Simulation summary

Formula; Symmetry; System; Theory; Remark; Result
second transition state in the aqueous cleavage of the Ti-O bond of TiF3-OSi(OH)3 (a cluster model of a silicate of Ti) by F⁻; -; "3 further explicit waters, etchant at 1 mol/L, a path on which the metal first binds the new group; at this point: Ti-O breaks"; ωB97M-V/SMD//B3LYP-D4; the vibrations don't confirm a saddle; "IAO-derived charge of the titanium center 1.63 e; leaving-oxygen IAO charge -0.94 e"
wurtzite Al0.67Sc0.33N(0001) film sandwiched between Ti-terminated TiN(111) electrodes under short-circuit conditions; -; 8 cation planes thick, ordered alloy with zigzag chains of the rarer cation, rock-salt TiN strained to fit the film, abrupt single-domain model, with Ta in place of the metal of the electrode's first plane at its top interface, polarized toward the top interface, at the interface that the polarization points away from; r2SCAN+rVV10; "not checked against measurements; the electrode is strained by up to 5.6%"; "interfacial separation (outermost film cations to first electrode plane) 2.46 Å; Δz_buckling (first electrode layer) 0.07 Å; Bader charge per unit area of the electrode half nearer the interface 5.76 e/nm²; avg. Bader charge, outermost film N -2.18 e; maximum height of the film's N atoms above its outermost cation plane 0.87 Å"
substitutional Al on a Si site at the tetragonal MoSi2(110)/bcc Ta(110) coincidence interface; -; substituting for Si 1.2 Å from the interface plane, one solute atom per 1.06 nm², matched at 3:7 surface cells, rotated by 24.7°, Ta strained by 1.4% and -3.1%; r²SCAN; "not checked against measurements; an idealized interface, with no sites tried inside the Ta"; solute segregation energy, referenced to a substitutional site in bulk MoSi2 (negative values favour segregation) 0.41 eV
orthorhombic hafnium disilicide (HfSi2); No. 63; freestanding 1.89-nm-thick (110)-oriented thin film, 32 atomic layers, both faces Si-terminated and cut 0.38 Å above the next Si layer; r²SCAN; this method missed its lab check on elements' work functions; work function Φ 4.93 eV
Ir(111), with a quarter layer of O in fcc hollows (2×2); -; "C atom (bonded to 3 H and Si; one of 3 alike) of intact adsorbed SiMe3(OH), coverage 0.98 per nm²"; r2SCAN+rVV10; -; "interatomic distance between bonded C and H atoms 1.09 Å; interatomic distance between bonded C and Si atoms 1.85 Å; height above the topmost non-hydrogen atom of the adsorbate-free surface 2.3 Å"
cubic copper (Cu); No. 225; freestanding 1.07-nm-thick (100)-oriented thin film, 6 atomic layers, with 7.8 Cl atoms/nm² adsorbed in an ordered layer on the top face; r²SCAN; -; "z(Cl) − z(highest film atom) 1.65 Å; shortest Cl–Cu adsorbate–substrate distance 2.44 Å"
Si(111) capped by a monolayer of Br, one on each topmost Si; -; etch step (*Si)3SiBr + Cl(g) → Si-Cl-Si, with the radical bridging the two atoms whose bond has parted (Cl• breaking the Si-Si back bond), 1.15 nm² cell; r2SCAN+rVV10; "the gas has taken charge in one state, which semilocal DFT tends to put too low; the saddle covers only a later part of the step"; zero-point correction to the activation barrier from the adsorbed state 0.00 eV
amorphous GeS2; -; reaction S-S + H2O → S-OH + H-S of one molecule with one S-S bond, at one 2.06 Å bond picked as typical, with the attacked S bonded to 1 S and 1 Ge, and the leaving S to 1 S and 1 Ge at an angle of 102° to the bond; r2SCAN+rVV10; a learned potential made the glass; "ΔE_ZPE (free gas + empty glass → pre-reactive complex) 0.07 eV; ΔZPE of reaction (vs. free molecule + bare glass) 0.02 eV"
cubic rhodium silicide (RhSi); No. 198; B20 structure, in tension along [100], other stresses relaxed; r²SCAN; -; "ΔV/V_0 at 1% tensile strain 0.3 %; ΔV/V_0 at 2.5% tensile strain 0.8 %; ΔV/V_0 at 3.8% tensile strain 1.3 %; ΔV/V_0 at 4.4% tensile strain 1.5 %; ΔV/V_0 at 5% tensile strain 1.8 %; ΔV/V_0 at 5.4% tensile strain 2.0 %"
amorphous In-Ga-O with In:Ga = 1:1; -; "Ga atom (bonded to 4 O; to 5 O without the defect; 3.95 Å from the defect) at interstitial H (charge -1; as a hydroxyl; nearest metals Ga at 2.3 Å, Ga at 2.6 Å, In at 2.6 Å, Ga at 2.7 Å and In at 2.7 Å)"; LAK on r2SCAN geometries; "such values missed their lab check; a learned potential made the glass; metals trap two of the electrons, and in HSE06 such forms are almost never as stable as charge +1; includes a lasting rearrangement of the glass"; ⁷¹Ga C_Q -20.3 MHz
Sn on Si's site near the interface of Si4O5N2 on Si(001); -; 1.2 Å into the amorphous Si4O5N2 from interface 2, at a site bonded to 1 N + 3 O; TASK; "one site in one model; one charge is only metastable; includes a wider rearrangement of the stack; the same calculation in HSE06 missed its lab check"; "energy of the 0/-1 charge transition level above the valence-band maximum of silicon 2.83 eV; energy of the 0/-2 charge transition level above the valence-band maximum of silicon 1.74 eV"
rutile germanium dioxide; No. 136; substitutional Cr impurity at the Ge site, net spin 2 μB at charge 0 and 3 μB at charge -1; DD-r2SCAN; such values missed their lab check; "E(q = 0, R_eq of q = -1) − E(q = 0, R_eq of q = 0) 0.90 eV; Huang–Rhys factor in charge state 0, starting from the geometry of charge state -1 11; effective phonon energy ħΩ in charge state 0, along the 0/-1 configuration coordinate 77 meV; E(q = -1, R_eq of q = 0) − E(q = -1, R_eq of q = -1) 0.93 eV; Huang–Rhys factor in charge state -1, starting from the geometry of charge state 0 11; effective phonon energy ħΩ in charge state -1, along the 0/-1 configuration coordinate 78 meV"
SiO2(101) (α-cristobalite, 4.9 single silanols/nm²); -; loss peak (mostly the antisymmetric Si-O stretch of O bonded to two Si) in the infrared difference spectrum (after less before, reacting groups only, field normal to the surface, 20 cm-1 line width) of the step O-SiMe3* + SiH(NMe2)3 → O-SiH(NMe2)2* + SiMe3(NMe2) (earlier: SiMe3(NMe2) binds at O-H and loses NMe2 as HNMe2), 1.6 nm² cell; r2SCAN+rVV10; "not checked against measurements; the product may have lower forms"; integrated IR intensity of a single line as high as the loss peak, per cell 300 km/mol
Sn-O bond breaking in Sn(OH)3-OIn(OH)2(H2O) by aqueous H3PO4, as a cluster model of an oxide of In, Ga, Zn or Sn (IGZO, ITO and the like); -; 3 further explicit waters, etchant at 1 mol/L, a path on which the metal first binds the new group; r2SCAN-D4/SMD//B3LYP-D4; "this method missed its lab check; includes the metal's uptake of water; the metal may hold too few waters; forms with a further bridge, which can be much lower, were left out"; "activation free energy from the separated reactants to the first transition state (Sn–O bond formation) at 25 °C -97.8 kJ/mol; free energy of intermediate 1 (bond not yet cleaved, new ligand other than water bound to the metal) at 25 °C with respect to the separated reactants -152.7 kJ/mol; G_rel of intermediate 2 after coordination of a new non-water ligand to the metal and before bond cleavage (25 °C, reference: separated reactants) -118.8 kJ/mol; G_rel of the 3rd TS (Sn-O bond-breaking step, T = 25 °C, zero at isolated reactants) -102.8 kJ/mol"
HF-exposed β-Si3N4(0001) with 6.0 NH2/nm² and 6.0 NH/nm², after 1.3 HF/nm² had adsorbed; -; removal of one surface atom as NH3(g), 1.50 nm² cell; rev-vdW-DF2//r2SCAN+rVV10; "not checked against measurements; an upper bound"; lowest-energy removal cost among the sites examined, any ligands taken off the surface 0.30 eV
initially bare InP(110), after adsorbing 12.2 Br per nm²; -; reaction Br(g) → Br(surface), 1.47 nm² cell; r2SCAN+rVV10; "this method missed its lab check on metals; a rebuilt layer, which a real surface needn't reach"; integral reaction energy at this coverage, averaged from zero coverage -2.59 eV
surface-fluorinated β-Ga2O3(010), 11.6 F nm⁻²; -; ligand transfer F* + SiCl(CH3)3 → Cl* + SiF(CH3)3, which hands Cl to a top Ga atom (originally bonded to 3 F and 2 O), 1.37 nm² cell; RPBE//r2SCAN+rVV10; "r2SCAN+rVV10 missed its lab check on barriers; a more strongly bound state lies off this path; the surface is metastable, as it has a lower form"; max_(i<j) (E_j − E_i) along the reaction path, including desorption 0.86 eV
ferroelectric orthorhombic hafnium oxide; -; substitutional N impurity at the O site, on the O site with 4 Hf neighbours at a mean 2.18 Å, net spin 1 μB at charge 0 and 0 μB at charge -1, in a metastable form at charge 0; HISS; such barriers missed their lab check, and real ones can be far lower; "classical electron-capture energy barrier from the crossing of the configuration-coordinate curves, initial charge 0 2.06 eV; Marcus activation energy for electron capture by the defect in charge state 0 2.13 eV; Marcus-theory energy barrier to hole capture, initial charge -1 0.14 eV"
hafnon (hafnium silicate); -; substitutional Ag impurity at the Hf site; r²SCAN; the spin is unsure; "number of unpaired electrons in the 0 charge state 1; number of unpaired electrons in the -2 charge state 1; number of unpaired electrons in the -3 charge state 0.0"
wurtzite aluminum nitride; -; Si-Y pair (Si_{Al}–Y_{Al}), in its lowest form at each charge; HSE06; "a charge isn't stable at this strain; not checked against measurements"; defect level E(0/-1) − E_v, (001) biaxial strain of +2% 4.995 eV
SiHCl3 adsorbed on Si-terminated tetragonal MoSi2(112) precovered with 3.6 (Cp) per nm²; -; 1.65 nm² cell; RPBE//rev-vdW-DF2; "the same calculation in rev-vdW-DF2 missed its lab check on clean surfaces; the search may have missed a lower arrangement of the layer; the clean surface's cell may differ in width"; change in adsorbate binding energy from the clean surface (positive = weakened, negative = strengthened) 0.05 eV
CH2CHCH adsorbed on the Al/Ir-terminated (110) surface of IrAl precovered with Al at 3.9 nm⁻²; -; 1.02 nm² cell; optB88-vdW//rev-vdW-DF2; the same calculation in rev-vdW-DF2 missed its lab check on clean surfaces; "ΔE_form (ref. CH4(g) and H2(g)) 1.86 eV; change in adsorbate binding energy from the clean surface (positive = weakened, negative = strengthened) -0.99 eV"
Zn interstitial in a-TaN; -; relaxed from the largest voids, mean over sites; RPBE on r2SCAN geometries; "the same calculation in r2SCAN missed its lab check; a learned potential made the glass; the glass settled further at some sites; an estimate, as the glass settled further at some sites; single hops understate the barrier to diffusion"; E_sol(TS) of the lowest-barrier hop, ref. bulk Zn 2.73 eV
wurtzite gallium nitride; No. 186; Mn-H pair (Mn_{Ga}–H_{i}), charge 0, spin 5/2, about C3v symmetry; r2SCAN on HSE06 geometries; -; "summed spin population Σρ(Ga) 0.11 electrons; summed spin population Σρ(H) 0.12 electrons; summed spin population Σρ(Mn) 4.31 electrons; summed spin population Σρ(N) 0.46 electrons"